Calculated properties

[DFT (r2SCAN)] Pb₃Zn₂S₂Se₃ (#160): lowest zone-centre optic mode frequency (negative when imaginary) = -31.43 cm⁻¹
[PET-OMat-S (machine-learned potential)] NbZr₄Zn₃ (#123): lowest zone-centre optic mode frequency (negative when imaginary) = 69.06 cm⁻¹
[hybrid DFT (HSE06)] SnGe₂O₆ (#46): lowest zone-centre optic mode frequency (negative when imaginary) = -76.14 cm⁻¹
[DFT (r2SCAN)] GaN (R3m), +1.6% biaxial strain in the (0001) plane, other dimensions held: lowest zone-centre optic mode frequency (negative when imaginary) = 90.91 cm⁻¹, one-third of the trace of the high-frequency dielectric tensor = 5.639, n_avg (long-wavelength limit, mean over directions) = 2.375 [experiment: unstrained GaN (wurtzite, P63mc): electronic permittivity = 5.4, refractive index = 2.29 (at 1240 nm)]
[PET-OMAD-S (machine-learned potential)] CaAuZn2Si (I4mm), -2.4% uniaxial strain along [100]: lowest zone-centre optic mode frequency (negative when imaginary) = 94.31 cm⁻¹
[DFT (r2SCAN)] MgLaYAl (#216): lowest zone-centre optic mode frequency (negative when imaginary) = 139.5 cm⁻¹
[BEEF-vdW] Zr₂SSe₃ (#164): lowest zone-centre optic mode frequency (negative when imaginary) = 57.05 cm⁻¹
[DFT (LDA)] ScNbMoGa (#99): lowest zone-centre optic mode frequency (negative when imaginary) = 132.8 cm⁻¹
[DFT (r2SCAN)] ZrCo₃B (#221), using the ZrRh₃B cell parameters: lowest zone-centre optic mode frequency (negative when imaginary) = 109.3 cm⁻¹
[DFT (PBEsol)] MgZnS₂ (#115), (001) in-plane biaxial strain of +2%, no out-of-plane cell relaxation: lowest zone-centre optic mode frequency (negative when imaginary) = 105.4 cm⁻¹, one-third of the trace of the high-frequency dielectric tensor = 5.055, n_avg (long-wavelength limit, mean over directions) = 2.248, linear birefringence (e-ray index minus o-ray index) = -0.043
[rVV10] HfSn₂Se₆ (#148), +3.6% axial strain along [112̄0] at fixed cross-section: lowest zone-centre optic mode frequency (negative when imaginary) = 17.86 cm⁻¹
[hybrid DFT (HSE06)] Hf₄CuGa (#97): lowest zone-centre optic mode frequency (negative when imaginary) = 90.67 cm⁻¹
[PET-MAD-S 1.6 (machine-learned potential)] MgZnHg₄Se₄Te₂ (#8), P = 4 GPa: lowest zone-centre optic mode frequency (negative when imaginary) = 14.00 cm⁻¹
[vdW-DF2] hafnium molybdate (#164), (0001) biaxial strain, ε = -2.4%: lowest zone-centre optic mode frequency (negative when imaginary) = -40.26 cm⁻¹
[rVV10] ZrSeTe (#12), ε_[100] = +0.8%, uniaxial: lowest zone-centre optic mode frequency (negative when imaginary) = 62.03 cm⁻¹
[PET-OMat-S (machine-learned potential)] RhPd5 (P4/mmm), -3% biaxial strain in the (100) plane: lowest zone-centre optic mode frequency (negative when imaginary) = 71.26 cm⁻¹